Calculated properties

Ca$_{2}$Si in Fm-3m, no. 225 / r2SCAN / magnetic moment per atom: 0.00 μ_B/atom
K$_{3}$Ag$_{3}$As$_{2}$ in R-3m, no. 166 / r2SCAN+rVV10 / magnetic moment per atom: 0.00 μ_B/atom
Rh$_{3}$Sn$_{2}$ in P-3m1, no. 164 / r2SCAN / magnetic moment per atom: 0.00 μ_B/atom
CdTl$_{8}$ in I4/mmm, no. 139 / r2SCAN / magnetic moment per atom: 0.00 μ_B/atom